We ran hybrid DFT (HSE06) on Ga3AlPAs3 in Pmm2 (-3% uniaxial strain along [100]) and found that its calculated band gap is 1.60 eV.
We ran mBEEF on GeBr4 in C2/c (at 8 GPa) and found that its calculated band gap is 2.98 eV.